Simulation summary

C14H12CuN6NiO2 in C2/c was studied in r2SCAN+rVV10, where its computed Eg^dir equals 1.54 eV.

C6H7BrO3 in P212121 was studied in HSE06, where its computed Eg^dir equals 5.36 eV and its computed band gap including spin-orbit coupling equals 5.35 eV.

Ce2K3NaS6 in C2/m, no. 12 was studied in HSE06, where its computed Eg^dir equals 2.56 eV and its computed band gap including spin-orbit coupling equals 2.42 eV.

Within HSE06, AmBaO6SbSr in P-1, no. 2 is found to have a computed Eg^dir of 3.02 eV.